Calculated properties

PBE0-D3(BJ)/SMD//B3LYP-D4 gives the aqueous cleavage of the Si-N bond of Si(NHSiH3)(NH2)2-NHSiH3 (a cluster model of silicon nitride) by OH⁻ (3 further explicit waters, etchant at 1 mol/L, associative path) (remark: this method missed its lab check) a Gibbs energy of the reactant complex relative to the separated reactants (25 °C) of 25.9 kJ/mol, a Gibbs energy of the first transition state relative to the separated reactants (Si-O forms, 25 °C) of 61.6 kJ/mol, a Gibbs energy of the first intermediate relative to the separated reactants (adduct, 25 °C) of 34.6 kJ/mol, a Gibbs energy of the second transition state relative to the separated reactants (H transfer, 25 °C) of 57.1 kJ/mol, a Gibbs energy of the second intermediate relative to the separated reactants (adduct, 25 °C) of 56.3 kJ/mol and a Gibbs energy of the product complex relative to the separated reactants (25 °C) of -12.7 kJ/mol. ωB97M-V/SMD//B3LYP-D4 predicts that Si-Ge bond breaking by H2O, with assistance from H3PO4, in the water-solvated SiH2(GeH3)-GeH3 cluster model of SiGe (1 M etchant, +3 explicit H2O, direct reaction, no adduct formed) (remark: this method missed its lab check) has a Gibbs energy of the reactant complex relative to the separated reactants (25 °C) of 26.3 kJ/mol, a Gibbs energy of the first transition state relative to the separated reactants (Si-O forms and Si-Ge breaks, 25 °C) of 133.2 kJ/mol, a Gibbs energy of the second transition state relative to the separated reactants (3 H transfers, 25 °C) of 129.5 kJ/mol and a Gibbs energy of the product complex relative to the separated reactants (25 °C) of -21.5 kJ/mol. r²SCAN-D4/SMD//B3LYP-D4 gives the Si–N bond-breaking reaction between NH2O⁻ and a cluster mimicking silicon nitride (Si(NHSiH3)3-NH2) under aqueous conditions (plus 3 explicit H2O, etchant conc. 1 M, proceeding associatively) (remark: this method missed its lab check) a Gibbs energy of the reactant complex relative to the separated reactants (25 °C) of 11.4 kJ/mol, a Gibbs energy of the first transition state relative to the separated reactants (Si-O forms, 25 °C) of 57.4 kJ/mol, a Gibbs energy of the first intermediate relative to the separated reactants (adduct, 25 °C) of 41.5 kJ/mol, a Gibbs energy of the second transition state relative to the separated reactants (H transfer, 25 °C) of 39.9 kJ/mol, a Gibbs energy of the second intermediate relative to the separated reactants (adduct, 25 °C) of 34.0 kJ/mol and a Gibbs energy of the third transition state relative to the separated reactants (Si-O forms, 25 °C) of 63.2 kJ/mol. LC-ωPBE-D3(BJ)/SMD//B3LYP-D4 gives aqueous Si–Si hydrolysis of the silicon model cluster SiH(SiH3)F–SiH3 (in neat water with 3 additional explicit waters, associative route) (remark: this method missed its lab check) a Gibbs energy of the reactant complex relative to the separated reactants (25 °C) of 16.7 kJ/mol, a Gibbs energy of the intermediate relative to the separated reactants (adduct, 25 °C) of 67.6 kJ/mol, a Gibbs energy of the second transition state relative to the separated reactants (Si-Si breaks and 2 H transfers, 25 °C) of 101.3 kJ/mol and a Gibbs energy of the product complex relative to the separated reactants (25 °C) of -74.8 kJ/mol. ωB97M-V/C-PCM//B3LYP-D4 gives the aqueous cleavage of the Si-N bond of SiCl(OH)2-NHSiH3 (a cluster model of nitride with leftover Cl) by water (helped by H3PO4) (plus 3 explicit H2O, etchant conc. 1 M, proceeding associatively) (remark: this method missed its lab check) a Gibbs energy of the reactant complex relative to the separated reactants (25 °C) of 15.5 kJ/mol, a Gibbs energy of the first transition state relative to the separated reactants (Si-O forms, 25 °C) of 41.9 kJ/mol, a Gibbs energy of the first intermediate relative to the separated reactants (adduct, 25 °C) of 33.3 kJ/mol, a Gibbs energy of the second transition state relative to the separated reactants (2 H transfers, 25 °C) of 48.5 kJ/mol, a Gibbs energy of the second intermediate relative to the separated reactants (adduct, 25 °C) of -3.0 kJ/mol and a Gibbs energy of the third transition state relative to the separated reactants (Si-N breaks, 25 °C) of 14.5 kJ/mol. ωB97M-V/C-PCM//B3LYP-D4 gives the aqueous cleavage of the Si-O bond of SiH2(SiH3)-OH (a cluster model of silicon) by HF with H3O⁺ (reactants plus 3 explicit H2O, preformed etchant complex conc. 1 M, associative mechanism) (remark: this method missed its lab check) a Gibbs energy of the reactant complex relative to the separated reactants (25 °C) of 29.3 kJ/mol, a Gibbs energy of the first transition state relative to the separated reactants (Si-F forms and 2 H transfers, 25 °C) of 51.1 kJ/mol, a Gibbs energy of the intermediate relative to the separated reactants (adduct, 25 °C) of 14.0 kJ/mol and a Gibbs energy of the product complex relative to the separated reactants (25 °C) of -2.3 kJ/mol. DLPNO-CCSD(T)/CBS//B3LYP-D4 plus ωB97M-V/SMD solvation predicts that the aqueous cleavage of the Si-O bond of Si(OH)2F-OSi(OH)3 (a cluster model of SiO2) by OH⁻ (no further explicit waters, etchant at 1 mol/L, associative path) (remark: this method missed its lab check; with so few waters the separated reactants lie too high, so the etchant seems too reactive) has a Gibbs energy of the reactant complex relative to the separated reactants (25 °C) of -76.7 kJ/mol, a Gibbs energy of the first transition state relative to the separated reactants (Si-O forms and H transfer, 25 °C) of -39.8 kJ/mol, a Gibbs energy of the intermediate relative to the separated reactants (adduct, 25 °C) of -82.5 kJ/mol, a Gibbs energy of the second transition state relative to the separated reactants (Si-O breaks, 25 °C) of -44.6 kJ/mol and a Gibbs energy of the product complex relative to the separated reactants (25 °C) of -59.2 kJ/mol. ωB97M-V/C-PCM//B3LYP-D4 gives In–Sb bond cleavage in In(OH)2(H2O)-SbH2 (a cluster model of InSb) by OH⁻ in aqueous solution (reactants plus 3 explicit H2O, etchant conc. 1 M, hydrolysis route) (remark: this method missed its lab check; includes the metal's uptake of water; the metal may hold too few waters) a Gibbs energy of the reactant complex relative to the separated reactants (25 °C) of -58.9 kJ/mol, a Gibbs energy of the intermediate relative to the separated reactants (with the bond broken and no new group other than water on the metal, 25 °C) of 29.6 kJ/mol, a Gibbs energy of the second transition state relative to the separated reactants (H transfer, 25 °C) of 60.9 kJ/mol and a Gibbs energy of the product complex relative to the separated reactants (25 °C) of 14.2 kJ/mol. r²SCAN-D4/SMD//B3LYP-D4 gives the splitting of GeH2(SiH3)-SiH3 (model cluster for SiGe) at its Ge–Si bond by the HF2⁻ anion together with the NH4⁺ cation in aqueous medium (direct reaction with 1 M pre-associated etchant without forming an adduct, 3 extra explicit solvent waters) (remark: this method missed its lab check) a Gibbs energy of the reactant complex relative to the separated reactants (25 °C) of 25.9 kJ/mol, a Gibbs energy of the transition state relative to the separated reactants (Ge-F forms, Ge-Si breaks and H transfer, 25 °C) of 163.1 kJ/mol and a Gibbs energy of the product complex relative to the separated reactants (25 °C) of 33.7 kJ/mol. DLPNO-CCSD(T)/CBS//B3LYP-D4 plus ωB97M-V/SMD solvation predicts that the aqueous cleavage of the Si-H bond of SiH(SiH3)2-H (a cluster model of silicon) by HF2⁻ (2 further explicit waters, etchant at 1 mol/L, associative path) (remark: this method missed its lab check) has a Gibbs energy of the reactant complex relative to the separated reactants (25 °C) of 31.7 kJ/mol, a Gibbs energy of the first transition state relative to the separated reactants (Si-F forms, 25 °C) of 81.3 kJ/mol, a Gibbs energy of the intermediate relative to the separated reactants (adduct, 25 °C) of 72.3 kJ/mol, a Gibbs energy of the second transition state relative to the separated reactants (Si-H breaks and H transfer, 25 °C) of 88.4 kJ/mol and a Gibbs energy of the product complex relative to the separated reactants (25 °C) of -43.3 kJ/mol. LC-ωPBE-D3(BJ)/SMD//B3LYP-D4 predicts that the aqueous cleavage of the Si-O bond of Si(OSiH3)F2-OSiH3 (a cluster model of SiO2) by water (helped by NH4⁺) (plus 3 explicit H2O, etchant conc. 1 M, proceeding associatively) (remark: this method missed its lab check) has a Gibbs energy of the reactant complex relative to the separated reactants (25 °C) of 38.9 kJ/mol, a Gibbs energy of the first transition state relative to the separated reactants (Si-O forms, 25 °C) of 49.9 kJ/mol, a Gibbs energy of the first intermediate relative to the separated reactants (adduct, 25 °C) of 42.2 kJ/mol, a Gibbs energy of the second transition state relative to the separated reactants (H transfer, 25 °C) of 43.3 kJ/mol, a Gibbs energy of the second intermediate relative to the separated reactants (adduct, 25 °C) of 39.7 kJ/mol and a Gibbs energy of the third intermediate relative to the separated reactants (adduct, 25 °C) of 50.6 kJ/mol. LC-ωPBE-D3(BJ)/SMD//B3LYP-D4 predicts that the Si–N bond-breaking reaction between OH⁻ and a cluster mimicking silicon nitride (Si(NHSiH3)F2-NHSiH3) under aqueous conditions (plus 3 explicit H2O, etchant conc. 1 M, proceeding associatively) (remark: this method missed its lab check) has a Gibbs energy of the reactant complex relative to the separated reactants (25 °C) of 37.3 kJ/mol, a Gibbs energy of the first transition state relative to the separated reactants (Si-O forms and H transfer, 25 °C) of 52.1 kJ/mol, a Gibbs energy of the first intermediate relative to the separated reactants (adduct, 25 °C) of -42.4 kJ/mol, a Gibbs energy of the second transition state relative to the separated reactants (H transfer, 25 °C) of 7.0 kJ/mol, a Gibbs energy of the second intermediate relative to the separated reactants (adduct, 25 °C) of 5.2 kJ/mol and a Gibbs energy of the product complex relative to the separated reactants (25 °C) of -63.9 kJ/mol. LC-ωPBE-D3(BJ)/SMD//B3LYP-D4 predicts that the aqueous oxidation of the Si-H bond of Si(OH)2F-H by H2O2 (3 further explicit waters, etchant at 1 mol/L, multistep oxidation) (remark: this method missed its lab check) has a Gibbs energy of the reactant complex relative to the separated reactants (25 °C) of 19.0 kJ/mol, a Gibbs energy of the first transition state relative to the separated reactants (Si-O forms and 2 H transfers, 25 °C) of 68.0 kJ/mol, a Gibbs energy of the intermediate relative to the separated reactants (adduct, 25 °C) of 56.4 kJ/mol, a Gibbs energy of the second transition state relative to the separated reactants (H-O forms, Si-H breaks, O-O breaks and 2 H transfers, 25 °C) of 120.6 kJ/mol and a Gibbs energy of the product complex relative to the separated reactants (25 °C) of -434.3 kJ/mol. LC-ωPBE-D3(BJ)/SMD//B3LYP-D4 predicts that the aqueous cleavage of the B-O bond of B(OH)2-OPO(OH)2 (a cluster model of borophosphosilicate glass) by water (in neat water with 3 additional explicit waters, associative route) (remark: this method missed its lab check) has a Gibbs energy of the reactant complex relative to the separated reactants (25 °C) of -12.7 kJ/mol, a Gibbs energy of the first transition state relative to the separated reactants (B-O forms, 25 °C) of 13.1 kJ/mol, a Gibbs energy of the first intermediate relative to the separated reactants (adduct, 25 °C) of -2.5 kJ/mol, a Gibbs energy of the second intermediate relative to the separated reactants (adduct, 25 °C) of -3.9 kJ/mol, a Gibbs energy of the third transition state relative to the separated reactants (B-O breaks, 25 °C) of 6.7 kJ/mol and a Gibbs energy of the product complex relative to the separated reactants (25 °C) of -26.6 kJ/mol. ωB97M-V/C-PCM//B3LYP-D4 gives the reaction of aqueous H3PO4 with SiH(SiH3)2-H (a cluster model of silicon) that breaks the Si-H bond (1 M etchant, +3 explicit H2O, direct reaction, no adduct formed) (remark: this method missed its lab check) a Gibbs energy of the reactant complex relative to the separated reactants (25 °C) of 37.5 kJ/mol, a Gibbs energy of the transition state relative to the separated reactants (Si-O forms, Si-H breaks and 2 H transfers, 25 °C) of 123.8 kJ/mol and a Gibbs energy of the product complex relative to the separated reactants (25 °C) of -31.9 kJ/mol. LC-ωPBE-D3(BJ)/SMD//B3LYP-D4 gives aqueous-phase Ge–O bond scission by F⁻ in the Ge(OH)2F-OSiH3 model cluster for the oxide of SiGe (plus 3 explicit H2O, etchant conc. 1 M, proceeding associatively) (remark: this method missed its lab check) a Gibbs energy of the reactant complex relative to the separated reactants (25 °C) of 20.0 kJ/mol, a Gibbs energy of the first transition state relative to the separated reactants (Ge-F forms, 25 °C) of 30.1 kJ/mol, a Gibbs energy of the first intermediate relative to the separated reactants (adduct, 25 °C) of -12.0 kJ/mol, a Gibbs energy of the second transition state relative to the separated reactants (Ge-O forms, 25 °C) of 16.3 kJ/mol, a Gibbs energy of the second intermediate relative to the separated reactants (adduct, 25 °C) of 9.8 kJ/mol and a Gibbs energy of the third transition state relative to the separated reactants (2 H transfers, 25 °C) of 43.0 kJ/mol. LC-ωPBE-D3(BJ)/SMD//B3LYP-D4 predicts that the breaking of the Si-C bond in a cluster model of SiC or SiCO, Si(OH)3-CH2SiH3, by H2O in the aqueous phase (1 further explicit water, in pure water, direct path with no adduct) (remark: this method missed its lab check) has a Gibbs energy of the reactant complex relative to the separated reactants (25 °C) of 15.3 kJ/mol, a Gibbs energy of the transition state relative to the separated reactants (Si-O forms, Si-C breaks and H transfer, 25 °C) of 201.5 kJ/mol and a Gibbs energy of the product complex relative to the separated reactants (25 °C) of -56.4 kJ/mol. DLPNO-CCSD(T)/CBS//B3LYP-D4 plus ωB97M-V/SMD solvation gives the aqueous oxidation of the Si-H bond of SiH2(GeH3)-H (a cluster model of SiGe) by HO2⁻ (3 further explicit waters, etchant at 1 mol/L, multistep oxidation) (remark: this method missed its lab check) a Gibbs energy of the reactant complex relative to the separated reactants (25 °C) of 17.9 kJ/mol, a Gibbs energy of the first transition state relative to the separated reactants (Si-O forms, 25 °C) of 36.8 kJ/mol, a Gibbs energy of the intermediate relative to the separated reactants (adduct, 25 °C) of 13.4 kJ/mol, a Gibbs energy of the second transition state relative to the separated reactants (H-O forms, Si-H breaks, O-O breaks and H transfer, 25 °C) of 69.2 kJ/mol and a Gibbs energy of the product complex relative to the separated reactants (25 °C) of -430.7 kJ/mol. PBE0-D3(BJ)/SMD//B3LYP-D4 gives the F⁻-promoted hydrolytic rupture of the silicon–silicon bond in a Si(OH)3-SiH3 cluster representing silicon in aqueous medium (plus 3 explicit H2O, etchant conc. 1 M, proceeding associatively) (remark: this method missed its lab check) a Gibbs energy of the reactant complex relative to the separated reactants (25 °C) of 2.0 kJ/mol, a Gibbs energy of the first transition state relative to the separated reactants (Si-O forms, 25 °C) of 62.0 kJ/mol, a Gibbs energy of the first intermediate relative to the separated reactants (adduct, 25 °C) of 59.3 kJ/mol, a Gibbs energy of the second transition state relative to the separated reactants (Si-Si breaks and H transfer, 25 °C) of 71.7 kJ/mol, a Gibbs energy of the second intermediate relative to the separated reactants (with the bond broken and a new group on the center, 25 °C) of 35.4 kJ/mol and a Gibbs energy of the third transition state relative to the separated reactants (3 H transfers, 25 °C) of 32.9 kJ/mol. LC-ωPBE-D3(BJ)/SMD//B3LYP-D4 predicts that the oxidative attack of aqueous HO2⁻ on the Ge–Si bond of the GeH2(SiH3)–SiH3 cluster model of SiGe (3 additional explicit water molecules, 1 M etchant, stepwise oxidation) (remark: this method missed its lab check) has a Gibbs energy of the reactant complex relative to the separated reactants (25 °C) of 14.7 kJ/mol, a Gibbs energy of the first transition state relative to the separated reactants (Si-O forms, 25 °C) of 38.3 kJ/mol, a Gibbs energy of the intermediate relative to the separated reactants (with the bond whole, 25 °C) of 25.7 kJ/mol, a Gibbs energy of the second transition state relative to the separated reactants (Ge-O forms, Ge-Si breaks and O-O breaks, 25 °C) of 68.6 kJ/mol and a Gibbs energy of the product complex relative to the separated reactants (25 °C) of -411.6 kJ/mol. ωB97M-V/C-PCM//B3LYP-D4 gives the aqueous cleavage of the Ga-P bond of Ga(OH)2(H2O)-PH2 (a cluster model of GaP) by H3PO4 (3 further explicit waters, etchant at 1 mol/L, a path on which the metal first binds the new group) (remark: this method missed its lab check; includes the metal's uptake of water; the metal may hold too few waters) a Gibbs energy of the reactant complex relative to the separated reactants (25 °C) of -24.8 kJ/mol, a Gibbs energy of the first transition state relative to the separated reactants (Ga-O forms, 25 °C) of 3.4 kJ/mol, a Gibbs energy of the first intermediate relative to the separated reactants (with the bond whole and a new group other than water on the metal, 25 °C) of -49.7 kJ/mol, a Gibbs energy of the second transition state relative to the separated reactants (2 H transfers, 25 °C) of 35.1 kJ/mol, a Gibbs energy of the second intermediate relative to the separated reactants (with the bond whole and a new group other than water on the metal, 25 °C) of -26.5 kJ/mol and a Gibbs energy of the product complex relative to the separated reactants (25 °C) of -43.9 kJ/mol. PBE0-D3(BJ)/SMD//B3LYP-D4 gives the aqueous cleavage of the B-O bond of [B(OH)F2-OSiH3]⁻ (a cluster model of borosilicate glass) by water (3 further explicit waters, in pure water, dissociative path) (remark: this method missed its lab check) a Gibbs energy of the reactant complex relative to the separated reactants (25 °C) of 11.8 kJ/mol, a Gibbs energy of the intermediate relative to the separated reactants (with the bond broken and nothing in its place, 25 °C) of 79.8 kJ/mol and a Gibbs energy of the product complex relative to the separated reactants (25 °C) of 21.8 kJ/mol. ωB97M-V/SMD//B3LYP-D4 gives the aqueous cleavage of the Si-O bond of Si(CH2CH2CF3)(OH)2-OSiH3 (a cluster model of a low-k film or a silane's monolayer) by F⁻ (plus 3 explicit H2O, etchant conc. 1 M, proceeding associatively) (remark: this method missed its lab check) a Gibbs energy of the reactant complex relative to the separated reactants (25 °C) of 20.4 kJ/mol, a Gibbs energy of the first transition state relative to the separated reactants (Si-F forms, 25 °C) of 44.4 kJ/mol, a Gibbs energy of the intermediate relative to the separated reactants (adduct, 25 °C) of 39.1 kJ/mol, a Gibbs energy of the second transition state relative to the separated reactants (Si-O breaks, 25 °C) of 64.1 kJ/mol and a Gibbs energy of the product complex relative to the separated reactants (25 °C) of 40.4 kJ/mol. LC-ωPBE-D3(BJ)/SMD//B3LYP-D4 gives the aqueous cleavage of the Si-O bond of Si(OH)3-OC2H5 (a cluster model of deposited SiO2) by HF2⁻ (3 further explicit waters, etchant at 1 mol/L, associative path) (remark: this method missed its lab check) a Gibbs energy of the reactant complex relative to the separated reactants (25 °C) of 14.5 kJ/mol, a Gibbs energy of the first transition state relative to the separated reactants (Si-F forms and H transfer, 25 °C) of 54.0 kJ/mol, a Gibbs energy of the first intermediate relative to the separated reactants (adduct, 25 °C) of 38.5 kJ/mol, a Gibbs energy of the second transition state relative to the separated reactants (2 H transfers, 25 °C) of 51.6 kJ/mol, a Gibbs energy of the second intermediate relative to the separated reactants (adduct, 25 °C) of 33.7 kJ/mol and a Gibbs energy of the product complex relative to the separated reactants (25 °C) of 3.7 kJ/mol.